DFT results

## InAlAs2 [No. 216]
GGA-PBE results
calculated band gap: 0.81 eV

## InGaAl2N4 [No. 111]
GGA-PBEsol results
static permittivity: 10.1